Simulation summary

AlInO3 (C2/m) by HSE06@PBE -> theoretical band gap 4.27 eV
AgPdAl2 (Fm-3m), neutral Ag vacancy, 32-atom cell, from the pure elements by AM05 (remark: doubtful: it includes the strain energy of another functional's geometry) -> formation energy 0.23 eV